With ωB97M(2)//PBE0-D3(BJ), we obtain for the gas-phase reaction PbEt2 → PbHEt + C2H4 (remark: not checked against measurements) a ΔH_298K for the reaction of 104.9 kJ mol⁻¹.
With ωB97X-D3(BJ), we obtain for gaseous PdCl2(PMe3)⁺ (doublet, cation of: dichloro(trimethylphosphine)palladium) a max. Hirshfeld spin on any one Cl atom of 0.27 and a Hirshfeld-integrated spin density ρs on the PMe3 group of -0.03.
Calculations on V_CuV_Al in tetragonal copper dialuminide in I4/mcm with RPBE (remark: the same calculation in r2SCAN missed its lab check on diffusion in compounds; a lower path may exist) yield an Em in the basal plane of 0.66 eV and an Ea for diffusion in the a–b plane, formation energy included, stoichiometric material at 300 °C of 2.53 eV.
Calculations on Ga-doped wurtzite Al0.67Sc0.33N with Ga on 8.33% of cation sites ((0001) film at -1% biaxial strain, one quasi-random Al28Sc16Ga4N48 cell, uniform polarization reversal through the layered hexagonal structure) with LDA yield a Psp (half the switching charge along c) of 117.7 μC cm⁻².
With LDA, we obtain for Sc-doped wurtzite AlN with Sc on 16.7% of cation sites, filling adjacent (0001) planes one after another (stress-free, Al40Sc8N48 cell, uniform polarization reversal through the layered hexagonal structure) (remark: not checked against measurements) a barrier height for polarization switching of 125.1 meV per formula unit and a total energy change on polarization reversal with the dopant configuration frozen of -0.2 meV per formula unit.
With r²SCAN, we obtain for an O atom (bonded to 1 In and 2 Ga; 2.83 Å from the defect) at an O vacancy holding one H (charge +1; as H on metal; the missing O was bonded to 3 In and 1 Ga; nearest metals In at 2.1 Å, Ga at 2.1 Å, In at 2.4 Å, In at 2.6 Å and In at 3.3 Å) in amorphous ternary oxide containing indium and gallium in a mole ratio of 2 to 1 (remark: not checked against measurements; a learned potential made the glass; without the cell's charged background, about 0.2 eV higher per unit of positive charge; with the core hole its sign may differ) an initial-state oxygen 1s core-electron binding energy minus its mean value in the film without defects of 0.81 eV and an O 1s binding energy shift without final-state effects, relative to the same atom in the absence of the defect of 0.26 eV.
With RPBE, we obtain for diffusion of the Al self-interstitial along the metastable form of the coincidence interface of Al-terminated θ-CuAl2(001) with Ta-terminated WC-type TaN(0001) (matched at 3:15 surface cells, rotated by 15°, TaN strained by 0.1% and -3.7%) (remark: the same calculation in r2SCAN missed its lab check; an idealized interface; the defect's lowest form includes an antisite, and might come apart; the clean interface may be only metastable) a migration activation energy Ea,m parallel to [010] of 0.98 eV, a migration activation energy Ea,m parallel to [-100] of 0.98 eV, a lowest-direction migration energy relative to bulk of 0.26 eV and a migration barrier in the easiest direction minus the bulk's, plus the segregation energy of -1.31 eV.
Calculations on polar o-Hf0.5Zr0.5O2 with 18.8% of the cations replaced by Bi and 4.69% of the O sites left vacant as compensation (stress-free, one quasi-random Hf13Zr13Bi6O61 cell, single domain, axis 1 the long one and 3 along the polarization as counted from fluorite) with r2SCAN+rVV10 (remark: not checked against measurements) yield an effective thin-film piezoelectric constant d33,f, clamped in plane, along c of -0.23 pm/V.
With binary-encounter-Bethe (BEB) theory on Hartree-Fock orbitals with an ωB97M-V threshold, we obtain for gaseous SiF3(OSiMe3) (name: trifluoro(trimethylsiloxy)silane) (remark: not checked against measurements) a Maxwellian EII rate coefficient at kT_e = 2 eV of 1.7e-16 m³/s, a Maxwellian EII rate coefficient at kT_e = 3 eV of 1.7e-15 m³/s, a Maxwellian EII rate coefficient at kT_e = 5 eV of 1.4e-14 m³/s and a Maxwellian EII rate coefficient at kT_e = 10 eV of 9.1e-14 m³/s.
Calculations on gaseous ReOF5⁺ (doublet, cation of: pentafluorooxorhenium) with ωB97X-D3(BJ) yield a Hirshfeld charge on Re of 1.13 e, a Hirshfeld charge on O of -0.03 e, a minimum Hirshfeld charge on a single F atom of -0.06 e, a maximum Hirshfeld atomic charge q_max(F) of 0.16 e, a Hirshfeld ρs(Re) of 0.01 and a Hirshfeld ρs(O) of 0.00.
Calculations on dissociative ionization of gaseous GaCl(NH3) into Ga(NH3) + Cl⁺ + 2 e⁻ by electron impact with r2SCAN-D4//ωB97X-D3(BJ) (remark: not checked against measurements) yield a thermochemical threshold at 0 K of 17.83 eV.
Calculations on a lithium-for-gallium substitution (LiGa) in rhombohedral indium gallium zinc oxide in R3m (ordered model, charge -2) with HSE06 (remark: its small supercell probably lowers the symmetry) yield a d(Li–O) for the 3 closest O atoms of 2.01 Å, a force constant k of the Li–O stretch (3 nearest O atoms) of 0.7 eV/Å², a Li–O distance (4th nearest O atom) of 2.04 Å, a k_stretch(Li–O) for the 4th nearest O of 0.4 eV/Å², a Li–O distance (5th nearest O atom) of 2.18 Å and a k_stretch(Li–O) for the 5th nearest O of -0.6 eV/Å².
With r2SCAN-D4//ωB97X-D3(BJ), we obtain for gaseous Ta(OMe)2⁻ (triplet, anion of: dimethoxotantalum) (remark: the singlet is spin-contaminated, so the true gap is probably about twice this; a ground state's spin is unsure) a singlet–triplet electronic energy gap (ES − ET) of -0.06 eV.
With transition-state theory on ωB97M-V//PBE0-D3(BJ), we obtain for the gas-phase reaction In(NEtMe)3 + H2O → In(NEtMe)2(OH) + HNEtMe (remark: not checked against measurements; the saddle lies below the separated products; the reactants first form a complex; the barrier from the reactants' complex may be much higher; at the collision or kT/h limit) a log10(k′/s⁻¹), with k′ the pseudo-first-order rate constant at 100 Pa co-reactant and 200 °C of 7.0.
Calculations on an isolated Ir adatom at an W-alloyed A-type step edge on Ir(111) (W in alternate edge sites) with RPBE (remark: the same calculation in r2SCAN+rVV10 missed its lab check on barriers; the added element's arrangement is assumed) yield an upper-terrace surface diffusion activation energy, hop mechanism of 0.542 eV, a diffusion barrier for hopping along the lower step edge of 1.480 eV, an Ea for step descent by hopping (initial state at the upper step edge) of 0.308 eV, an Ehrlich–Schwoebel barrier for hopping (step-descent saddle energy minus terrace saddle energy) of -1.209 eV, a step-edge exchange barrier for downward transport, referenced to the adatom at the upper edge of 0.504 eV and an Ehrlich-Schwoebel (ES) barrier, exchange mechanism, as descent saddle minus terrace saddle of -1.013 eV.
With harmonic transition-state theory on rev-vdW-DF2, we obtain for the reaction TiF4* + Si* → TiF3* + SiF* on Si-terminated C49-TiSi2(021) (axes a < c < b) (remark: this method missed its lab check on barriers; the surface itself rearranges; DFT didn't follow the whole path) a log10 of the reverse reaction rate per site in s⁻¹ at unit coverages and 300 °C of 1.6.
Calculations on gaseous W(O)H⁻ (triplet, anion of: hydridooxotungsten) with r2SCAN-D4//ωB97X-D3(BJ) yield an electronic energy difference E(quintet) − E(triplet) of 0.07 eV.
Calculations on the reaction Co(PF3)* → Co(PF3)(g) at the added Co atom (originally bonded to 3 Co) on Co(0001) slab with an adatom (1.31 nm² cell) with rev-vdW-DF2//r2SCAN+rVV10 (remark: not checked against measurements; a state may be metastable; another spin state is close in energy) yield an energy required for desorption of the etch product of 3.64 eV.
Calculations on the gas-phase reaction HfCpCl3 + SiH(OSiH3)3 → HfHCl3 + Si(OSiH3)3(cyclo[CHCHCHCHCH]) (second reactant: a molecular model of a hydride; surface modeled: silica) with transition-state theory with Eckart tunneling on ωB97M-V//ωB97X-D3(BJ) (remark: not checked against measurements; another of the model's groups binds in the highest saddle, which may lie too low) yield a log₁₀ of the second-order rate constant (cm³ molecule⁻¹ s⁻¹) in the infinite-pressure limit at 100 °C of -36.4, a log₁₀ of the second-order rate constant (cm³ molecule⁻¹ s⁻¹) in the infinite-pressure limit at 200 °C of -32.3, a log₁₀ of the second-order rate constant (cm³ molecule⁻¹ s⁻¹) in the infinite-pressure limit at 300 °C of -29.6 and a log₁₀ of the second-order rate constant (cm³ molecule⁻¹ s⁻¹) in the infinite-pressure limit at 400 °C of -27.6.
With RPBE, we obtain for Sc-site P at the commensurate Al3Sc(111)/TaN(0001) heterointerface, with TaN in the WC structure type and N-terminated (one solute atom per 0.87 nm², matched at 1:4 surface cells, rotated by 0°, TaN strained by -1.6% and -1.6%) (remark: the same calculation in r2SCAN missed its lab check; an idealized interface, with no sites tried inside the TaN; the conductor would break within itself first; the fracture surfaces are metastable) a Rice-Wang strengthening energy per solute atom (positive = strengthening, negative = embrittling), solute remaining on the Al3Sc surface of -0.31 eV.
With HSE06-D3(BJ)//r2SCAN+rVV10, we obtain for the reaction Si(nBu)(OH)3 → C4H11O3Si* + H* (by O-H scission, opening one of the surface's Si-O bonds; Si(nBu)(OH)3 = butyltrihydroxysilane) on SiOCH model surface of methylated a-SiO2 (2.8 Si-CH3/nm², 1.4 OH/nm²) (1.45 nm² cell) (remark: not checked against measurements; one patch of a glass that a learned potential made; the slab may have a lower form) a reaction energy from the separated reactants to the adsorbed products of -1.59 eV.
With HSE06, we obtain for H adatom on free-standing monolayer GaTe a favored charge state with the Fermi energy at the gap centre of 1 e, a maximum stable charge state of 1 e and a lowest stable charge state of -1 e.
With optB88-vdW//PBE0-D3(BJ), we obtain for the gas-phase reaction SiBr2I2 → SiBr2I + I a ΔH_298K of reaction of 257.6 kJ mol⁻¹.
With transition-state theory on r2SCAN+rVV10, we obtain for the reaction O-H* + Ru(EtCp)2 → O-Ru(EtCp)* + EtCpH (Ru(EtCp)2 = bis(ethylcyclopentadienyl)ruthenium) at a full inhibitor layer of trimethoxy(propyl)silane (bound by Si(nPr)(OMe)3 + H* → SiC5H13O2* + CH4O; 2.0 per nm²) on amorphous WO3 with an OH density of 4.1 nm⁻², as a model of native W oxide (1.46 nm² cell, gas at 10 Pa) (remark: not checked against measurements; a surface atom is drawn up, over an unknown barrier; no saddle was found; one patch of a glass that a learned potential made; the products lie above the transition state; with estimated vibrations) a common logarithm of the net per-site reaction rate in s⁻¹ at 150 °C, competition from other reactions ignored of -32.0, a common logarithm of the net per-site reaction rate in s⁻¹ at 250 °C, competition from other reactions ignored of -26.2 and a common logarithm of the net per-site reaction rate in s⁻¹ at 350 °C, competition from other reactions ignored of -22.2.